Calculated properties

Crystal; Symmetry; Theory; Maximum phonon wavenumber [cm-1]; Frequency of the highest longitudinal optical (LO) mode at the Γ point [cm-1]; Phonon band centre [cm-1]; Θ_D from the first moment of the phonon DOS [K]; Largest frequency gap in the phonon band structure [cm-1]; Vibrational zero-point energy [meV/atom]
Ca2WN3; P-1; DFT (r2SCAN); 946; 945; 333; 638; 120; 61.9